Compound	System	Theory	Remark	¹⁷O NMR quadrupolar coupling parameter C_Q [MHz]
melt-quenched amorphous InGaZnO4 (quench rate 270 K/ps)	O atom (bonded to 1 In, 1 Ga and 1 Zn; 3.96 Å from the defect) at interstitial H (charge -1; as a hydroxyl; nearest metals Ga at 2.5 Å, In at 2.7 Å, Zn at 3.0 Å, In at 3.4 Å and In at 3.5 Å)	LAK on r2SCAN geometries	such values missed their lab check; a learned potential made the glass; it may ionize in a larger cell; metals trap two of the electrons, and in HSE06 such forms are almost never as stable as charge +1	4.68